At the r2SCAN meta-GGA level, La2MnPt4Ge3 (P-4m2, No. 115) shows a closest Pt–Ge contact distance of 2.47 angstrom, a closest Mn–Pt contact distance of 2.55 angstrom and a closest La–Ge contact distance of 3.33 angstrom. At the r2SCAN meta-GGA level, Ag2MgZr2F14 (C2/m) shows a closest Mg–F contact distance of 1.99 angstrom, a closest Zr–F contact distance of 2.00 angstrom and a closest Ag–F contact distance of 2.02 angstrom. At the r2SCAN meta-GGA level, Sc2Pt2CuZn (Ibam, No. 72) shows a closest Pt–Zn contact distance of 2.61 angstrom, a closest Pt–Cu contact distance of 2.64 angstrom and a closest Sc–Pt contact distance of 2.73 angstrom. At the r2SCAN meta-GGA level, UOs3B2 (P6/mmm) shows a closest Os–B contact distance of 2.18 angstrom and a shortest U–U distance of 2.98 angstrom. According to r2SCAN+rVV10, Cd2TcI8 (C2/m) has a closest Cd–I contact distance of 2.71 angstrom and a closest Tc–I contact distance of 2.74 angstrom. At the r2SCAN meta-GGA level, BaMg7Zn5 (Imm2, No. 44) shows a shortest Zn–Zn distance of 2.71 angstrom, a closest Mg–Zn contact distance of 2.83 angstrom, a shortest Mg–Mg distance of 2.89 angstrom and a closest Ba–Mg contact distance of 3.42 angstrom. At the r2SCAN meta-GGA level, V6IrSb (Pm-3) shows a shortest V–V distance of 2.33 angstrom, a closest V–Ir contact distance of 2.68 angstrom and a closest V–Sb contact distance of 2.73 angstrom. At the r2SCAN+rVV10 level, NiCrSe4 (C2/m, No. 12) shows a closest Ni–Se contact distance of 2.39 angstrom and a closest Cr–Se contact distance of 2.47 angstrom. At the r2SCAN+rVV10 level, Cs3Ag2CaBr9 (P-3m1) shows a closest Ag–Br contact distance of 2.68 angstrom, a closest Ca–Br contact distance of 2.82 angstrom and a closest Cs–Br contact distance of 3.84 angstrom. At the r2SCAN meta-GGA level, Ag3Fe(CN)6 (P-31m, No. 162) shows a closest C–N contact distance of 1.16 angstrom, a closest Fe–C contact distance of 1.90 angstrom and a closest Ag–N contact distance of 2.03 angstrom. According to r2SCAN meta-GGA, Ba2Zn3Ga2 (C2/m, No. 12) has a shortest Zn–Zn distance of 2.50 angstrom, a closest Zn–Ga contact distance of 2.60 angstrom and a closest Ba–Zn contact distance of 3.51 angstrom. According to r2SCAN meta-GGA, BiWSbO6 (C2, No. 5) has a closest W–O contact distance of 1.77 angstrom, a closest Sb–O contact distance of 1.99 angstrom and a closest Bi–O contact distance of 2.16 angstrom. According to r2SCAN meta-GGA, Pt4AgBi (F-43m, No. 216) has a shortest Pt–Pt distance of 2.67 angstrom, a closest Pt–Ag contact distance of 3.14 angstrom and a closest Pt–Bi contact distance of 3.14 angstrom. At the r2SCAN meta-GGA level, Li2Sc2TiS6 (C2/m, No. 12) shows a closest Ti–S contact distance of 2.44 angstrom, a closest Sc–S contact distance of 2.55 angstrom and a closest Li–S contact distance of 2.60 angstrom. At the r2SCAN meta-GGA level, ScRhPdGa (I-4m2, No. 119) shows a closest Rh–Ga contact distance of 2.73 angstrom, a closest Sc–Pd contact distance of 2.73 angstrom and a closest Sc–Rh contact distance of 2.73 angstrom. At the r2SCAN meta-GGA level, KDyP4O12 (C2/c, No. 15) shows a closest P–O contact distance of 1.48 angstrom, a closest Dy–O contact distance of 2.32 angstrom and a closest K–O contact distance of 2.73 angstrom. According to r2SCAN meta-GGA, CaAu6Al4 (P-6m2) has a closest Au–Al contact distance of 2.52 angstrom and a closest Ca–Au contact distance of 3.26 angstrom. According to r2SCAN meta-GGA, Au4Ge (Cmmm, No. 65) has a closest Au–Ge contact distance of 2.63 angstrom. According to r2SCAN+rVV10, AlTe2 (C2/m, No. 12) has a closest Al–Te contact distance of 2.65 angstrom. At the r2SCAN meta-GGA level, MoZn6 (Fm-3m, No. 225) shows a closest Mo–Zn contact distance of 2.69 angstrom. At the r2SCAN meta-GGA level, ScHfCu2Sn2 (P3m1, No. 156) shows a closest Cu–Sn contact distance of 2.60 angstrom, a closest Hf–Cu contact distance of 2.77 angstrom and a closest Sc–Cu contact distance of 2.80 angstrom. According to r2SCAN meta-GGA, Zr3Zn5 (Amm2, No. 38) has a shortest Zn–Zn distance of 2.54 angstrom and a closest Zr–Zn contact distance of 2.76 angstrom. At the r2SCAN+U level, PbMnPuO5 (C2/c, No. 15) shows a closest Pu–O contact distance of 1.96 angstrom, a closest Mn–O contact distance of 1.99 angstrom and a closest Pb–O contact distance of 2.32 angstrom. According to r2SCAN meta-GGA, Pt4Cu3Sn (I4/mmm, No. 139) has a closest Pt–Cu contact distance of 2.62 angstrom and a closest Pt–Sn contact distance of 2.74 angstrom.